According to HSE06 ΔSCF on r²SCAN+rVV10 geometries, an N atom (in C12H29HfN3; bonded to 2 C and Hf; N-C 1.46 Å, N-Hf 2.02 Å; one of 2 alike) of the adsorbed product of the step O-Hf(NEt2)3* + H → O-Hf(NEt2)2(NEtCHMe)* + H2 (earlier: Hf(NEt2)4 binds at O-H and loses NEt2 as HNEt2) on (101)-oriented α-cristobalite SiO2 with a single-silanol surface concentration of 4.9 × 10¹⁴ cm⁻² (0.61 nm⁻² coverage) (remark: not checked against measurements; the product may have lower forms) has a core-level N 1s binding-energy shift (relative to N bonded to 2 C and Hf in gaseous Hf(NEt2)4) of 0.17 eV.